Calculated properties

crystal & symmetry & system & functional & result \\
\hline
GaSbO$_4$ & F$\bar{4}$3m, no. 216 & - & DFT (PBEsol) & m$_e$* 0.29 m_0 \\
niobium tungsten molybdenum carbide NbWMoC$_3$ & Amm2, no. 38 & - & hybrid DFT (HSE06) & atomic volume 10.6 Å^3/atom \\
TaW2Mo & Immm & at 4 GPa & r2SCAN+D3(BJ)-ATM+SOC & near-Fermi-level density of states (DOS, window half-width ≈ 0.2 eV) 0.360 states/eV per atom; Fermi-surface average of v$_F$ 7.673 10⁵ m/s \\
Ru$_3$Al$_5$ intermetallic & Amm2, no. 38 & on the lattice of Ag3Al5 & BEEF-vdW & near-Fermi-level density of states (DOS, window half-width ≈ 0.2 eV) 0.801 states/eV per atom \\
yttrium zirconium titanium phosphide YZrTi$_2$P$_2$ & I4mm, no. 107 & on the lattice of ScZrTi2P2 & DFT (PBEsol) & avg. NN distance r$_{NN}$ 2.608 Å; average nearest-neighbor distance at the 5-coordinate Y site 2.717 Å \\
barium strontium copper phosphide BaSrCu$_2$P$_2$ & P$\bar{3}$m1, no. 164 & - & DFT (r2SCAN) & crystal density 5.214 g cm⁻³; avg. NN distance r$_{NN}$ 2.683 Å; lattice constant a 4.145 Å; length of lattice vector c 8.863 Å; average nearest-neighbor distance at the 3-coordinate Cu site 2.393 Å \\
scandium niobium germanide ScNbGe & P4/nmm, no. 129 & - & DFT (PBEsol) & near-Fermi-level density of states (DOS, window half-width ≈ 0.4 eV) 0.773 states/eV per atom \\
B2 ZnLu & Pm$\bar{3}$m, no. 221 & - & PET-OMat-S (machine-learned potential) & max. Γ phonon freq. (computed cell) 131.8 cm^-1 \\